Calculated properties

Calculations on Mn_{Pt} in fluorite-type platinum dialuminide in Fm-3m (1/8 substitution) with SevenNet-0 (machine-learned potential) yield a substitutional energy of 2.42 eV.